Q: What does r²SCAN give for SrGe4O9 (#150) (600 K)?
A: The median speed of heat-carrying phonons along the lowest-κ direction is 1.2 km/s and the median heat-carrier lifetime in the least thermally conductive direction is 1.6 ps.